Calculated properties

PbSn3Cs4Br12 [Im-3m, no. 229] by r2SCAN meta-GGA (remark: doubtful: the cell and its end members may not have kept one structure) => mixing energy relative to CsPbBr3 and CsSnBr3 in the Pm-3m structure 1.046 meV atom⁻¹
PbSnCs2Br6 [P4/mmm, no. 123] by DFT (PBEsol) => mixing energy relative to CsPbBr3 and CsSnBr3 in the Pm-3m structure 1.155 meV atom⁻¹
Pb2SnCs3Br9 [P-3m1, no. 164] by r2SCAN meta-GGA (remark: doubtful: the cell and its end members may not have kept one structure) => mixing energy relative to CsPbBr3 and CsSnBr3 in the Pm-3m structure 0.985 meV atom⁻¹
Cs4SnPb3Br12 [Im-3m] by DFT-LDA (remark: doubtful: it includes the strain energy of another functional's geometry) => mixing energy relative to CsPbBr3 and CsSnBr3 in the Pm-3m structure 0.710 meV atom⁻¹